DFT results

- 3R-MoSSe (R3m, no. 160): PBE+D3(BJ) C33 59.21 GPa, C44 22.45 GPa, ν_VRH 0.211